Calculated properties

Fe₆Co intermetallic (R3̄, rhombohedral), (112̄0)-oriented surface, 5.2 Å thick by EAM (force field) -> γ_surf 1.69 J m-2
SnGe2 (Cmcm), (001) surface, 13.7 Å film, hydrogen-capped by r²SCAN -> z_max − z_min of the non-H nuclei in the slab 11.59 angstrom, minimum pair distance r_min (H atoms omitted) 2.452 angstrom
barium aluminum telluride Ba₂AlTe₄ (P2₁/m, monoclinic), neutral Va_Ba (9-fold site), 28 atoms per supercell by AM05 (remark: doubtful) -> DOS within ~0.4 eV of E_F 0.060 states/eV per atom
HfTiMoCo intermetallic (F4̄3m, cubic), (110)-oriented surface, 8.8 Å thick by rev-vdW-DF2 (remark: doubtful: it includes the strain energy of another functional's geometry) -> γ_surf 2.46 J m-2
orthorhombic CoYbO₃, (100)-oriented surface, 10.8 Å thick by r²SCAN (remark: 4f levels left out) -> calculated band gap E_g 0.72 eV
InAlAsSb (R3m), neutral Al vacancy, 28-atom cell, from the pure elements by r²SCAN -> formation energy E_f 3.35 eV
TiTaNbRu₃ intermetallic (P4mm, tetragonal), Zr_Ta, substituted fraction x = 1/4 by r²SCAN -> DOS within ~0.4 eV of E_F 0.732 states/eV per atom
CsGdMnSe3 (Cmcm) by PBEsol+DMFT (remark: not the ground state) -> largest long-lived d-shell local moment in the paramagnetic state 4.715 Bohr magnetons, largest instantaneous d-shell magnetic moment 4.746 Bohr magnetons